First-principles data

Crystal  System  Method  Remark  Stable charge with the Fermi level at the VBM of β-Ga2O3 [e]  Stable charge with the Fermi level at the CBM of β-Ga2O3 [e]
O vacancy near the amorphous Al2O3/β-Ga2O3(-201) interface  2.6 Å from interface 2 in a-Al2O3, coordinated by 3 Al  hybrid DFT (HSE06)  one site in one model; shallow levels aren't counted; includes a wider rearrangement of the stack; a lower structure may be missing  2  0.00